Computed values

According to PBEsol, the (100) face of monoclinic TaWSi₄ (#12) (film thickness 12.0 Å) has a γ_surf of 2.47 J/m2. At the MACE-MPA-0 (machine-learned potential) level, tetragonal LaNi₂Ge₂ (#139) shows a V/N of 17.5 Å3/atom. When undoped Si3N4 (amorphous) is measured, the band gap is 5.0 eV (298 K). According to HSE06@PBE, carbon on the nitrogen site (CN) (site 2 of 2) in β-silicon nitride (#176) (on 1 of 16 sublattice sites) has a calculated largest eigenvalue gap in the neighborhood of the Fermi level of 3.215 eV, a calculated ε(lowest unoccupied) − ε(highest occupied) of 1.895 eV, a cell spin magnetic moment of 1 μ_B and a max. atomic spin moment m_s of 0.225 μ_B. According to PBEsol, the (110) face of tetragonal niobium phosphide (#109) (film thickness 10.6 Å) has a vacuum work function of 3.91 eV. According to LDA (VWN), Cl substituting for S in Cd2SSe (R-3m) (14.3% Cl) has an electronic DOS in a window of about ±0.4 eV centered on the Fermi energy of 0.084 states/eV per atom. In experiments on bulk GeBiSbTe4 (trigonal, R-3m), the band gap is 0.2 eV. According to optB86b-vdW, a 2D form of monoclinic GeBiSbTe₄ (#12) (1 layer thick) has a calculated energy band gap of 0.90 eV. At the MEAM (force field) level, the (001) face of monoclinic Co₃Pd₂ (#12) (film thickness 4.1 Å) shows a γ_surf of 2.24 J/m2. According to revPBE+D3(BJ), tetragonal ordered Cs₀.₅Li₀.₅Cl (#129) has a formation energy from the elements of -2.09 eV per atom. According to PBE, the (112̄0) face of trigonal InBP₂ (#156) (film thickness 3.7 Å) has a valence band maximum below the vacuum level of 5.27 eV. According to PBE, the (110) face of tetragonal MoGeSi (#107) (film thickness 9.3 Å) has an average nearest-neighbor distance of 2.565 Å, a film thickness t from the outermost nuclear positions of 7.180 Å and a shortest interatomic contact of 2.517 Å. At the PBEsol level, a 2D form of ordered BiBr₀.₅ICl₁.₅ shows a formation energy from the elements of -0.87 eV per atom. According to HSE06@PBE, the (11-20) surface of InAlN2 (R3m) (10.0 Å film) has a valence band maximum below the vacuum level of 5.99 eV. At the PBE+D3(BJ) level, a sheet of WMoS2Te2 (Cm) (2 layers) shows a cleavage energy E_cl of 0.79 J/m2. According to LDA, a neutral Sb vacancy (site 3 of 6) in In5AlSb6 (Pm) (24-atom cell) has a calculated ε(lowest unoccupied) − ε(highest occupied) of 0.000 eV. At the r2SCAN+rVV10 level, Pb2SnSe3 (I4/mmm) (remark: doubtful: it includes the strain energy of another functional's geometry) shows a formation energy from the elements of -0.59 eV per atom. According to PBEsol, a neutral selenium-on-nickel antisite defect (SeNi) in ullmannite-type NiSbSe (pure-element reservoirs, 24-atom supercell) has an energy of formation of 1.88 eV. At the PBEsol level, a neutral vacancy on the tantalum sublattice (VTa) in monoclinic ordered Ta₀.₅Nb₀.₅P (#7) (pure-element reservoirs, 32-atom supercell) shows an energy of formation of 4.72 eV. At the PBE level, the (11-20) surface of CdPbSSe (R3m) (8.2 Å film) shows an EA of 3.55 eV. At the HSE06@PBE level, a 2D form of trigonal ordered InSe₀.₅S₀.₅ (#156) (layer count 3) (remark: doubtful) shows a valence band maximum below the vacuum level of 6.16 eV. According to PBEsol, Rh (Fm-3m) has an electronic DOS in a window of about ±0.4 eV centered on the Fermi energy of 1.452 states/eV per atom. According to PBEsol, a neutral O interstitial in Sr2MnO4 (I4/mmm) (28-atom cell) has a calculated largest eigenvalue gap in the neighborhood of the Fermi level of 0.437 eV and a calculated ε(lowest unoccupied) − ε(highest occupied) of 0.437 eV. According to PBEsol, nitrogen on the carbon site (NC) in orthorhombic silicon carbide (#44) (biaxial ε_∥ = -3% on (110), 25% N) has an a-axis lattice constant of 2.990 Å, a unit-cell edge length b of 3.092 Å, a cell length c of 4.228 Å, a ⟨d_NN⟩ (dopant site, 4-fold coordination) of 1.867 Å and a relative change in volume per atom of -0.684 %. At the MACE-MPA-0 (machine-learned potential) level, a neutral vacancy on the oxygen sublattice (VO) (site 1 of 2) in rhombohedral ordered Ga₁.₅Al₀.₅O₃ (#146) (pure-element reservoirs, 40-atom supercell) shows an energy of formation of 5.28 eV. At the r2SCAN level, the (100) face of orthorhombic ordered In₀.₄Ga₀.₆Sb (#44) (film thickness 8.9 Å) shows an average nearest-neighbor distance of 2.685 Å, a film thickness t from the outermost nuclear positions of 7.519 Å and a shortest interatomic contact of 2.638 Å. According to HSE06, the (110) face of chalcopyrite beryllium silicon nitride (#122) (film thickness 10.1 Å) has a valence band maximum below the vacuum level of 7.02 eV. According to r2SCAN, the (10-10) surface of β-Nb2N (P-31m) (18.2 Å film) (remark: doubtful: it includes the strain energy of another functional's geometry) has a γ_surf of 2.86 J/m2. According to PBE, orthorhombic FeCoF₄ (#65) (remark: doubtful: the moment doesn't fit the electron count, so bands are partly filled on this k-mesh) has a max. atomic spin moment m_s of 3.631 μ_B. According to PBE, monoclinic Al₂GaB₃P₆ (#8) has an ε_s of 11.0. According to r2SCAN+rVV10, a (100) film of NaFeAs (about 14 Å thick (on the ordered crystal's own axes)) (remark: doubtful) has an electronic DOS in a window of about ±0.2 eV centered on the Fermi energy of 0.720 states/eV per atom. At the LDA (VWN) level, rhombohedral Ti₂CrWC₄ (#166) shows an electronic DOS in a window of about ±0.4 eV centered on the Fermi energy of 0.489 states/eV per atom. According to PBE, the (101) face of tetragonal cupric oxide (#131) (film thickness 10.3 Å) has a γ_surf of 0.61 J/m2. According to PBE, As substituting for Ge (site 4 of 4) in Ge4Si (C2/m) (1 in 24) has an a-axis lattice constant of 7.031 Å, a unit-cell edge length b of 4.048 Å, a cell length c of 16.62 Å, a ⟨d_NN⟩ (dopant site, 4-fold coordination) of 2.538 Å and a relative change in volume per atom of 1.126 %.